Simulation summary

Task: estimate the PET-OMAD-S (machine-learned potential) result for YPbS2 in P4/mmm.
Answer: shear modulus (VRH average) 24.17 GPa, E_VRH 65.48 GPa, highest Gamma-point phonon wavenumber of the calculated cell 217.6 1/cm, mixing energy relative to YS and PbS in the Fm-3m structure 113.7 meV per atom and isotropic Poisson ratio (VRH) 0.354

Task: estimate the GFN1-xTB (tight binding) result for cubic ordered AgBr₀.₇₅Cl₀.₂₅ in Pm-3m.
Answer: shear modulus (VRH average) 9.61 GPa, E_VRH 27.23 GPa, mixing energy relative to AgCl and AgBr in the Fm-3m structure -4.794 meV per atom, isotropic Poisson ratio (VRH) 0.417, longitudinal sound velocity v_l (polycrystalline) 3.349 km/s and polycrystalline shear wave velocity 1.264 km/s

Q: What does GGA-PBEsol give for B3As2Sb in I-4m2?
A: The shear modulus (VRH average) is 108.8 GPa, the E_VRH is 253.6 GPa, the C11 is 283.3 GPa, the C12 is 24.89 GPa and the C13 is 69.41 GPa.

Task: estimate the GGA-PBEsol result for tetragonal ordered In₀.₅Ga₀.₂₅Al₀.₂₅As in P-42m.
Answer: shear modulus (VRH average) 32.57 GPa, E_VRH 83.30 GPa, C11 92.19 GPa, C12 47.84 GPa and C13 48.19 GPa

Q: What does GGA-PBEsol give for CdZnSe2 in R3m?
A: The shear modulus (VRH average) is 20.24 GPa, the E_VRH is 54.29 GPa, the C11 is 86.52 GPa, the C12 is 41.31 GPa and the C13 is 39.06 GPa.

Task: estimate the GGA-PBEsol result for rhombohedral BaHgO₂ in R-3m (-0.5% equibiaxial strain in (0001)).
Answer: shear modulus (VRH average) 11.77 GPa, E_VRH 32.88 GPa, C11 64.40 GPa, C12 32.13 GPa and C13 46.67 GPa

Q: What does GGA-PBEsol give for tetragonal Al₃PSb₂ in I-4m2?
A: The shear modulus (VRH average) is 32.49 GPa, the E_VRH is 83.04 GPa, the C11 is 113.2 GPa, the C12 is 28.00 GPa and the C13 is 47.14 GPa.

In the lab, BN (F-43m) shows a shear modulus of 409 GPa (cubic), a Young's modulus of 847 GPa (cubic), a C11 of 820 GPa (cubic (c-BN)), a C12 of 190 GPa (cubic, 298 K) and a C44 of 480 GPa (cubic).
Task: estimate the GGA-PBEsol result for zinc-blende boron nitride.
Answer: shear modulus (VRH average) 389.9 GPa, E_VRH 874.6 GPa, C11 791.9 GPa, C12 182.2 GPa and C44 459.6 GPa